MgGa6Al5Nb3O24 (space group Cm, monoclinic) was studied in r2SCAN, where its energy relative to the most stable decomposition products equals 44 meV per atom and its cohesive energy equals 5.87 eV atom⁻¹.
BeB2CN4 (space group I-42m, tetragonal) was studied in HSE06, where its energy relative to the most stable decomposition products equals 72 meV per atom.
In2Se3 (space group P63mc) was studied in r²SCAN+rVV10, where its energy relative to the most stable decomposition products equals 16 meV per atom.
Zn2BiSb3 (space group P41) was studied in r²SCAN+rVV10 (remark: with spin-orbit coupling), where its energy relative to the most stable decomposition products equals 55 meV per atom.
Within r2SCAN, AgGaSi2As2P2 (space group P-4) is found to have an energy relative to the most stable decomposition products of 32 meV per atom.
Within r2SCAN, TiWO2 (space group Pmn2_1, orthorhombic) is found to have an energy relative to the most stable decomposition products of 236 meV per atom and a total density of states (TDOS) at E_F of 0.37 per eV per atom.
Within r²SCAN+rVV10, TaNb2Bi (space group P4_2/mmc, tetragonal) (remark: with spin-orbit coupling) is found to have an energy relative to the most stable decomposition products of 84 meV per atom.
Within r²SCAN+rVV10, PdSb4O6 (space group Fd-3m, cubic) (remark: with spin-orbit coupling) is found to have an energy relative to the most stable decomposition products of 51 meV per atom.
Within r²SCAN+rVV10, (NH4)2K10LiZn6RhF28 (space group P1) is found to have an energy relative to the most stable decomposition products of 33 meV per atom and a cohesive energy of 3.86 eV atom⁻¹.
Within r2SCAN, thallium monoselenide (TlSe) (space group I4/mmm, tetragonal) is found to have an energy relative to the most stable decomposition products of 40 meV per atom and a total density of states (TDOS) at E_F of 0.37 per eV per atom.
Within r2SCAN, KBaAu4 (space group P6/mmm, hexagonal) is found to have an energy relative to the most stable decomposition products of 16 meV per atom and a total density of states (TDOS) at E_F of 0.24 per eV per atom.
Within r²SCANh, HP-bismuth(III) oxide (remark: with spin-orbit coupling) is found to have an energy relative to the most stable decomposition products of 49 meV per atom.
Sr2PaP3 (space group Immm) was studied in r²SCAN+rVV10, where its energy relative to the most stable decomposition products equals 49 meV per atom.
Pb25Mg7Se8S24 (space group R3m, rhombohedral) was studied in r²SCAN+rVV10 (remark: with spin-orbit coupling), where its energy relative to the most stable decomposition products equals 61 meV per atom.
Tm3As2S3 (space group I4/mmm, tetragonal) was studied in r²SCAN+rVV10, where its energy relative to the most stable decomposition products equals 42 meV per atom and its total density of states (TDOS) at E_F equals 0.15 per eV per atom.
Within r2SCAN, Sc17Ti18N36 (space group C2/m) is found to have an energy relative to the most stable decomposition products of 14 meV per atom, a cohesive energy of 6.61 eV atom⁻¹ and a total density of states (TDOS) at E_F of 0.26 per eV per atom.